Computed values

As2 Cu2 Hf1 in P-3m1, Si(As) defect, 1 in every 18 substituted by hybrid DFT (HSE06) → density of states within about 0.4 eV of the Fermi energy 0.106 states/eV per atom
In3Ag5 in Amm2 by vdW-DF2 (remark: doubtful: it includes the strain energy of another functional's geometry) → enthalpy of mixing ΔH_mix with respect to pure P63/mmc silver and P63/mmc indium 60.54 meV per atom
Al4 Co2 Pt1 Ru1 in R-3m by DFT (r2SCAN) → K0 205 GPa
N5 Ta3 W2 in Amm2, neutral V(W) defect (site 2 of 2), supercell size: 50 atoms, reference: pure elements by hybrid DFT (HSE06) (remark: doubtful: it includes the strain energy of another functional's geometry) → formation enthalpy -2.40 eV
Cr1 Zn1 Zr2 in P4/mmm, (110) facet, slab thickness = 9.2 Å by DFT (r2SCAN) → net magnetic moment μ 0.45 Bohr magnetons per atom
Cu1 Fe1 Se2 in P-42m, neutral V(Cu) defect (6-fold site), supercell of 32 atoms by hybrid DFT (HSE06) → total spin magnetic moment of the cell 0.000 μ_B, maximum spin magnetic moment on a single atom 3.581 μ_B
Ge1 O6 Si1 Sn1 in P312 by MACE-MPA-0 (machine-learned potential) (remark: without LO-TO splitting) → top zone-centre optical mode 754 cm^-1
Ca1 Cl6 Li2 Mg1 in R3, Sc(Ca) defect, 1 in every 4 substituted by SevenNet-0 (machine-learned potential) → ΔE_sub 0.59 eV
Hf1 S1 Se3 Zr1 in P3m1, Sb(S) defect (next to 3 Zr), 1 in every 6 substituted by r2SCAN+D3(BJ) → a 3.748 angstrom, mean dopant-site bond length (CN = 3) 2.881 angstrom, ΔV_atom/V_atom 0.346 %
At2 Pb1 in R-3m by rev-vdW-DF2 → volume per atom 44.8 Å3/atom
Ag1 Mg1 Pt1 Zr1 in F-43m by r2SCAN+SOC (remark: doubtful: it includes the strain energy of another functional's geometry) → formation energy from the elements -0.60 eV per atom
Cd4 O2 Se1 Te1 in I-4 by DFT-PBEsol → polycrystalline shear wave velocity 1.478 km/s, Debye temperature from elastic constants 176.9 K
Ga1 Mn3 in P2_1/m, Al(Ga) defect, 1 in every 8 substituted by DFT-PBEsol (remark: doubtful) → a 5.026 angstrom, length of lattice vector b 4.143 angstrom, lattice parameter c 5.157 angstrom, mean dopant-site bond length (CN = 12) 2.566 angstrom, ΔV_atom/V_atom 0.196 %
Al2 Ni1 Rh1 in P4/mmm by hybrid DFT (HSE06) → c33 224.2 GPa, c44 119.1 GPa, ν_VRH 0.297
Sc8RuCu2 in P-1, neutral Sc interstitial, 33-atom cell by DFT-PBEsol → density of states within about 0.4 eV of the Fermi energy 0.918 states/eV per atom
Mn2 Ti3 in P4/mmm, Ni(Mn) defect (site 1 of 2), 1 in every 16 substituted by BEEF-vdW (remark: doubtful: it includes the strain energy of another functional's geometry) → ΔE_sub -0.64 eV
As2 B5 N2 P1 in Cm, neutral V(N) defect (site 1 of 2), supercell size: 30 atoms, reference: pure elements by PET-OMat-S (machine-learned potential) → formation enthalpy 3.94 eV
Sr2ZnNSb in P21/m, neutral Sb-on-Zn antisite, 30-atom cell by DFT (r2SCAN) → average displacement of first-nearest-neighbor atoms away from the defect site 0.100 angstrom, largest atomic shift in the host crystal 0.379 angstrom
Mg1 O6 V2 in C2/m, Br(O) defect (2-fold site), 1 in every 36 substituted by PBEsol+DMFT → largest paramagnetic-state d-shell local moment at long times 0.943 μ_B, max. instantaneous d moment 1.639 μ_B
L12 PtNi3 in Pm-3m by BEEF-vdW → density of states within about 0.4 eV of the Fermi energy 1.477 states/eV per atom, spin polarization ratio near the Fermi energy -55.07 %, maximum spin magnetic moment on a single atom 0.680 μ_B
Y2Pt4NiAl3 in P-4m2, neutral Pt vacancy (site 3 of 3), 30-atom cell, from the pure elements by PET-OMat-S (machine-learned potential) → formation enthalpy 2.62 eV
Rb1 Sb2 Se4 in P-1, (110) facet, slab thickness = 10.6 Å by PET-OMat-S (machine-learned potential) → E_surf 0.13 J m⁻²
Al1 In1 Sc1 Y1 in F-43m, (110) facet, slab thickness = 12.5 Å by hybrid DFT (HSE06) (remark: doubtful: it includes the strain energy of another functional's geometry) → E_surf 1.04 J m⁻²
Nb1 Ni1 Sn1 in F-43m, (110) facet, slab thickness = 12.6 Å by hybrid DFT (HSE06) → density of states within about 0.2 eV of the Fermi energy 0.387 states/eV per atom
Co1 La1 N3 in P-1, (100) facet, slab thickness = 16.2 Å by DFT-PBEsol → conduction band minimum below the vacuum level 2.55 eV
N1 Ti1 Zr1 in C2/m, (010) facet, slab thickness = 4.7 Å by HSEsol → vacuum work function 3.26 eV
Bi2 Se2 Te1 in Immm, (100) facet, slab thickness = 10.6 Å by hybrid DFT (HSE06) → mean nearest-neighbor separation 2.831 angstrom, film thickness measured between the outermost atomic centers 8.898 angstrom, minimum interatomic distance 2.710 angstrom
Co2 Ga1 Zn2 in P4/mbm by DFT (r2SCAN) → volume per atom 12.9 Å3/atom
Al8 Co1 Sc2 in P4/mmm, Ti(Sc) defect, 1 in every 8 substituted by N12 → ΔE_sub 0.33 eV
F8 Ge2 Sn1, neutral V(F) defect (site 1 of 3) in a sheet, supercell of 33 atoms by HISS → calculated energy of the lowest unoccupied state relative to the highest occupied state 2.356 eV, total spin magnetic moment of the cell 1 μ_B, maximum spin magnetic moment on a single atom 0.235 μ_B
Ag1 Mg4 Y5 in P4/mmm, La(Y) defect (site 3 of 3), 1 in every 20 substituted by GAM → density of states within about 0.4 eV of the Fermi energy 1.051 states/eV per atom
N1 O2 Zr5 in C2/c, (100) facet, slab thickness = 10.1 Å by DFT (r2SCAN) → E_surf 2.30 J m⁻²